First-principles data

In-Ga-Zn oxide (amorphous, 3:2:1 metal atomic ratio), In atom (bonded to 5 O; 3.85 Å from the defect) at an O vacancy (charge 0; the missing O was bonded to 2 In, 1 Ga and 1 Zn; nearest metals Ga at 1.5 Å, In at 2.1 Å, In at 2.6 Å, Zn at 2.9 Å and Zn at 3.0 Å) | r2SCAN meta-GGA (remark: not checked against measurements; a learned potential made the glass; with the core hole its sign may differ) | initial-state In 1s binding-energy shift (relative to its element's mean in the defect-free film) 0.57 eV | initial-state In 1s binding-energy shift (relative to the same atom without the defect) 0.15 eV
amorphous InZnO_x (In/Zn = 5/1), In atom (bonded to 5 O; 3.55 Å from the defect) at an O vacancy (charge +2; the missing O was bonded to 1 In and 2 Zn; nearest metals Zn at 2.0 Å, Zn at 2.1 Å, In at 2.3 Å, Zn at 3.2 Å and In at 3.6 Å) | r2SCAN meta-GGA (remark: not checked against measurements; a learned potential made the glass; without the cell's charged background, about 0.2 eV higher per unit of positive charge; with the core hole its sign may differ) | initial-state In 1s binding-energy shift (relative to its element's mean in the defect-free film) 0.23 eV | initial-state In 1s binding-energy shift (relative to the same atom without the defect) 0.06 eV